Computed values

- SrLa2GeN [P4/mmm]: r2SCAN+rVV10 Bader partial charge averaged over Sr sites 1.29 e, Bader partial charge averaged over La sites 1.35 e, Bader partial charge averaged over Ge sites -2.12 e, Bader partial charge averaged over N sites -1.87 e
- La<sub>6</sub>Bi<sub>2</sub>Sb<sub>3</sub>Se [C2/m, No. 12]: r2SCAN+rVV10 Bader partial charge averaged over La sites 1.58 e, Bader partial charge averaged over Bi sites -1.56 e, Bader partial charge averaged over Sb sites -1.65 e, Bader partial charge averaged over Se sites -1.43 e
- As2S5 [C2/c]: r2SCAN+rVV10 Bader partial charge averaged over As sites 0.89 e, Bader partial charge averaged over S sites -0.36 e
- Ti5Ga4 [P63/mcm]: DFT-r2SCAN Bader partial charge averaged over Ti sites 1.08 e, Bader partial charge averaged over Ga sites -1.34 e
- SrPdNpS<sub>3</sub> [P2<sub>1</sub>/m, No. 11]: DFT-r2SCAN Bader partial charge averaged over Sr sites 1.54 e, Bader partial charge averaged over Pd sites -0.04 e, Bader partial charge averaged over Np sites 1.92 e, Bader partial charge averaged over S sites -1.14 e
- GaTaO4 [Pbcn]: DFT-r2SCAN Bader partial charge averaged over Ga sites 2.04 e, Bader partial charge averaged over Ta sites 3.07 e, Bader partial charge averaged over O sites -1.28 e
- Au<sub>2</sub>AgAl [P4/mmm, No. 123]: DFT-r2SCAN Bader partial charge averaged over Au sites -1.10 e, Bader partial charge averaged over Ag sites 0.18 e, Bader partial charge averaged over Al sites 2.02 e
- Y<sub>10</sub>In<sub>3</sub>Te<sub>3</sub> [P-62m, No. 189]: DFT-r2SCAN Bader partial charge averaged over Y sites 1.26 e, Bader partial charge averaged over In sites -2.36 e, Bader partial charge averaged over Te sites -1.83 e
- C4H4CuN4O6 [Pmna]: r2SCAN+rVV10 Bader partial charge averaged over Cu sites 1.19 e, Bader partial charge averaged over C sites 0.58 e, Bader partial charge averaged over O sites -0.55 e, Bader partial charge averaged over N sites -0.21 e, Bader partial charge averaged over H sites 0.16 e
- MnSbO<sub>4</sub> [Pbcn, No. 60]: r2SCAN+U Bader partial charge averaged over Mn sites 1.90 e, Bader partial charge averaged over Sb sites 3.10 e, Bader partial charge averaged over O sites -1.25 e
- Ba<sub>2</sub>MgAu<sub>3</sub>In<sub>4</sub> [P-4m2, No. 115]: DFT-r2SCAN Bader partial charge averaged over Ba sites 1.29 e, Bader partial charge averaged over Mg sites 1.36 e, Bader partial charge averaged over Au sites -1.19 e, Bader partial charge averaged over In sites -0.09 e
- SrLaMnN4 [P21/m]: DFT-r2SCAN Bader partial charge averaged over Sr sites 1.57 e, Bader partial charge averaged over La sites 1.95 e, Bader partial charge averaged over Mn sites 1.56 e, Bader partial charge averaged over N sites -1.27 e
- La<sub>2</sub>MgAlN [P4/mmm, No. 123]: DFT-r2SCAN Bader partial charge averaged over La sites 1.34 e, Bader partial charge averaged over Mg sites 1.44 e, Bader partial charge averaged over Al sites -2.03 e, Bader partial charge averaged over N sites -2.09 e
- CuSO<sub>4</sub>·H<sub>2</sub>O [P-1, No. 2]: r2SCAN+U Bader partial charge averaged over Cu sites 1.37 e, Bader partial charge averaged over H sites 0.65 e, Bader partial charge averaged over S sites 4.09 e, Bader partial charge averaged over O sites -1.35 e
- Ta4NbV [C2/m]: DFT-r2SCAN Bader partial charge averaged over Ta sites -0.09 e, Bader partial charge averaged over Nb sites 0.04 e, Bader partial charge averaged over V sites 0.31 e
- Nd<sub>3</sub>Si<sub>2</sub>O<sub>8</sub>Cl [C2/c, No. 15]: DFT-r2SCAN Bader partial charge averaged over Nd sites 2.29 e, Bader partial charge averaged over Si sites 3.30 e, Bader partial charge averaged over O sites -1.59 e, Bader partial charge averaged over Cl sites -0.75 e
- TaNiAl [Imma, No. 74]: DFT-r2SCAN Bader partial charge averaged over Ta sites 0.58 e, Bader partial charge averaged over Ni sites -1.67 e
- WNi<sub>4</sub>Pt<sub>3</sub> [C2/m, No. 12]: DFT-r2SCAN Bader partial charge averaged over W sites 1.12 e, Bader partial charge averaged over Ni sites 0.17 e, Bader partial charge averaged over Pt sites -0.60 e
- Hf<sub>6</sub>Ru<sub>5</sub>Rh [Immm, No. 71]: DFT-r2SCAN Bader partial charge averaged over Hf sites 1.58 e, Bader partial charge averaged over Ru sites -1.57 e, Bader partial charge averaged over Rh sites -1.58 e
- TiMn<sub>6</sub>Si<sub>6</sub> [P6/mmm, No. 191]: DFT-r2SCAN Bader partial charge averaged over Ti sites 1.46 e, Bader partial charge averaged over Mn sites 0.13 e, Bader partial charge averaged over Si sites -0.38 e
- Ba<sub>2</sub>PtAu<sub>3</sub>In<sub>4</sub> [P-4m2, No. 115]: DFT-r2SCAN Bader partial charge averaged over Ba sites 1.34 e, Bader partial charge averaged over Pt sites -1.09 e, Bader partial charge averaged over Au sites -1.08 e, Bader partial charge averaged over In sites 0.41 e
- BaFeIrO<sub>6</sub> [P312, No. 149]: r2SCAN+U Bader partial charge averaged over Ba sites 1.71 e, Bader partial charge averaged over Fe sites 1.93 e, Bader partial charge averaged over Ir sites 2.40 e, Bader partial charge averaged over O sites -1.01 e
- CuMnCrSe4 [Imma]: DFT-r2SCAN Bader partial charge averaged over Cu sites 0.49 e, Bader partial charge averaged over Mn sites 1.18 e, Bader partial charge averaged over Cr sites 1.26 e, Bader partial charge averaged over Se sites -0.73 e
- K<sub>3</sub>SbI<sub>6</sub> [P2<sub>1</sub>/c, No. 14]: r2SCAN+rVV10 Bader partial charge averaged over K sites 0.83 e, Bader partial charge averaged over Sb sites 1.10 e, Bader partial charge averaged over I sites -0.60 e